According to RPBE//rev-vdW-DF2, Ru(10-11): cyclo[CH2CH2CH2CH2CH2CH]* → cyclo[CH2CH2CH2CH2CHCH]* + H* has an activation energy from the adsorbed reactant of 0.21 eV.
According to B2GP-PLYP-D3(BJ)//ωB97X-D3(BJ), the formation of the SnCl(C2H4)⁺/Cl⁻ ion pair in electron collisions with free SnCl2(C2H4) molecules (remark: not checked against measurements) has a 0 K thermochemical threshold energy of 6.94 eV.
At the r2SCAN+rVV10 level, EtOH adsorbed on Si(111), with one CH3 on each top Si atom (0.87 intact molecules per nm²) (remark: not checked against measurements) shows an Ead (negative values indicate attraction to the surface) of -0.24 eV.
According to DD-RSH-CAM + a hydrogenic model with r2SCAN's band mass, a potassium interstitial defect (K_i) in Zn2SnO4 (dizinc stannate) [#91] (remark: a lower state may be missing; the host's gap may be too wide; this method missed its lab check) has a (+/0) charge transition level above the VBM of 4.75 eV and a (+/0) charge transition level below the CBM of 0.03 eV.
At the DD-RSH-CAM level, interstitial Ru in CuAu-ordered GaAlAs2 [P-4m2] (an ordered alloy) (remark: a lower state may be missing; this method missed its lab check) shows a most positive stable charge of 2 e and a minimum stable charge q_min of 0.00 e.
According to rev-vdW-DF2, Ir(CH3NC(CH3)NCH2)(CO)2(ads) on IrAl(110) (Al/Ir termination) has a net adsorbate charge (Bader partitioning of the electron density) of -0.81 e, a work-function difference between the surface with and without the adsorbate, one adsorbate per 1.79 nm² of -0.38 eV and a maximum harmonic vibrational wavenumber of the adsorbate of 3051 cm⁻¹.
According to PBE0-D3(BJ)/SMD//B3LYP-D4, the aqueous cleavage of the Ge-H bond of Ge(SiH3)(OH)2-H (a cluster model of SiGe) by HF (3 further explicit waters, etchant at 1 mol/L, direct path with no adduct) (remark: this method missed its lab check; the change with temperature is unreliable; a lower path may exist; ωB97M-V's barriers for Ge and SiGe are far above those from measured etch rates) has a log10 of the pseudo-first-order Eyring rate constant per bond in s⁻¹ at 80 °C and 1 mol/L etchant of -4.3.
At the r2SCAN+rVV10 level, the reaction Si-CH3 + HF → Si-F + CH4 of one molecule with one Si-CH3 bond in non-crystalline SiCN hydrogenated to 39 at.% H (cell formula Si36N22C28H54) (transition-state structure for one Si–C bond (initially 1.87 Å) chosen for its low-lying TS, where the attacked Si has 2 N and 2 C neighbors and the leaving C has 3 H and 1 Si, at 110°, 111° and 113° to the bond) (remark: the glass is a bond-switching model; other bonds change too) shows an imaginary normal-mode frequency with the remainder of the glass matrix immobilized of 389 cm⁻¹, a distance of the departing carbon atom from the attacked silicon atom of 2.12 Å, a separation between the Si under attack and the incoming molecule's F of 2.75 Å, a d(F_molecule–H_transferred) of 1.32 Å and a distance d(C–H) between the leaving and transferred atoms of 1.25 Å.
At the harmonic transition-state theory on rev-vdW-DF2 level, the reaction TaCl3* → TaCl2* + Cl* on Si-terminated TaSi2(10-12) (remark: this method missed its lab check on barriers; the saddle is mainly another motion than the bond's breaking) shows a common logarithm of the rate constant of the back reaction in s⁻¹ per site, at 300 °C and unit coverages of 8.4 and a log10 of the reactive sticking probability at 300 °C of 0.0.
According to r2SCAN molecular dynamics, the recoil ejection of OH from the surface of amorphous HfO2 with 6.7 OH per nm² (COM kick to OH along the outward normal, E_recoil = 6.675 eV, 1 O-Hf bond to slab, group's O at depth 0.54 Å from topmost atom, A_cell = 1.19 nm², T = 0 K, one run) (remark: a learned potential made the glass) has a kinetic energy of OH along the surface normal at t = 6.35 fs of 5.66 eV, a kinetic energy of OH along the surface normal at t = 13.46 fs of 4.22 eV, a kinetic energy of OH along the surface normal at t = 20.19 fs of 3.26 eV, a kinetic energy of OH along the surface normal at t = 29.11 fs of 2.42 eV, a kinetic energy of OH along the surface normal at t = 39.61 fs of 1.81 eV and a kinetic energy of OH along the surface normal at t = 51.61 fs of 1.42 eV.
At the LAK on r2SCAN geometries level, a Zn atom (bonded to 4 O; 3.54 Å from the defect) at an O vacancy holding one H (charge +1; as H on metal; the missing O was bonded to 1 In, 1 Ga and 1 Zn; nearest metals Ga at 2.0 Å, Zn at 2.3 Å, In at 2.7 Å, Zn at 3.3 Å and Zn at 3.5 Å) in amorphous multicomponent oxide with In, Ga and Zn cations in a mole ratio of 1:3:6 (remark: such values missed their lab check; a learned potential made the glass; includes a lasting rearrangement of the glass) shows a ⁶⁷Zn quadrupole coupling C_Q (eQV_zz/h) of 22.6 MHz.
According to binary-encounter-Bethe (BEB) theory on Hartree-Fock orbitals with an ωB97M-V threshold, gaseous HfMe4 (name: tetramethylhafnium) (remark: not checked against measurements; Hartree-Fock's electronic state may differ from DFT's) has a σ_max (total electron-impact ionization) of 17.4 Å² and an incident electron energy at maximum ionization cross section of 69 eV.